DFT results

Within DFT-r2SCAN, hexagonal trilithium antimonide is found to have an E_f of -0.7 eV atom⁻¹. Mo₃Se₃Sn in P6₃/m, no. 176 was studied in DFT-r2SCAN, where its ρ equals 7.33 g/cm^3, its cohesive energy per atom equals 4.30 eV atom⁻¹ and its electronic DOS g(EF) equals 0.597 per eV per atom. Within PBEsol+DMFT at 600 K, spinel MgO₄V₂ in Fd-3m, no. 227 (double counting: following, kelvin: 600) is found to have a relative spectral weight of the magnetic ions at the poorer edge of that gap of 88 %. O₈Rb₂SbSc₂Sm in P-1, no. 2 was studied in r2SCAN+rVV10, where its bulk modulus B0 equals 67 GPa. Within DFT-r2SCAN, YSc3Ge in I4/mmm is found to have an E_f of -0.4 eV atom⁻¹. Within r2SCAN+rVV10, LiNbN2 in Fdd2 is found to have a mean atomic volume of 10 Å³/atom. Ni₉O₁₀ in P-1, no. 2 was studied in r2SCAN+U, where its ρ equals 6.35 g/cm^3. Within DFT-PBE, DyInPdPt in R-3m, no. 166 (remark: 4f levels left out) is found to have a calculated bandgap energy of 0.0 eV. hexagonal gallium monophosphide was studied in DFT-HSE06, where its E_f equals -0.5 eV atom⁻¹. Experimentally, GaP (cubic, F-43m) has a formation enthalpy of -102 kJ/mol. Sr2AuBi in Fm-3m was studied in DFT-HSE06, where its calculated bandgap energy equals 0.7 eV. Within DFT-r2SCAN, CaClF₂Li in P4/nmm, no. 129 is found to have a ρ of 2.54 g/cm^3, an energy above the convex hull of competing phases of 79 meV/atom and a cohesive energy per atom of 4.64 eV atom⁻¹. full-Heusler Na₂SbTl was studied in DFT-HSE06, where its calculated bandgap energy equals 0.8 eV. Within DFT-r2SCAN, In₂NaRbTe₄ in Pc, no. 7 is found to have a calculated bandgap energy of 1.2 eV. Within DFT-r2SCAN, Li₄O₈Pd₃ in R-3m, no. 166 is found to have a Bader charge on O of -1.00 e. Within r2SCAN+U, manganic fluoride in C2/c, no. 15 is found to have a maximum on-site magnetic moment of 3.31 μ_B, a μ_0M_s of 0.92 T and an energy by which FM order is favored over the best competing order of 9 meV per magnetic atom. When MnF3 (C2/c) is measured, the ordered moment is 4 μB (monoclinic, for Mn, neutron diffraction). Within r2SCAN+rVV10, AuCsS₃ in P2₁/c, no. 14 is found to have a magnetic moment of 0.0 Bohr magnetons per atom. Within DFT-HSE06, LiNaO₃Ti in C2, no. 5 is found to have a magnetic moment of 0.0 Bohr magnetons per atom. Within r2SCAN+U+rVV10, Cl₇Fe₃ in P1, no. 1 is found to have a mean atomic volume of 22 Å³/atom. Na2NiAuO4 in P2/c was studied in r2SCAN+rVV10, where its mean atomic volume equals 12 Å³/atom. HfPtSi in F-43m, no. 216 was studied in DFT-r2SCAN, where its ρ equals 11.92 g/cm^3 and its cohesive energy per atom equals 6.68 eV atom⁻¹. Within DD-r2SCANH with spin-orbit coupling, Pb3Zn3WO6(PO4)2 in P321 is found to have a calculated bandgap energy of 5.3 eV. CoGe₂Rh in P2₁/m, no. 11 was studied in DFT-r2SCAN, where its E_f equals -0.3 eV atom⁻¹. Within DFT-r2SCAN, BCu₃Se₃ in R3c, no. 161 is found to have a magnetic moment of 0.0 Bohr magnetons per atom. Within DFT-PBE, NaLa(CO3)2 in Pmc21 is found to have an E_f of -2.1 eV atom⁻¹.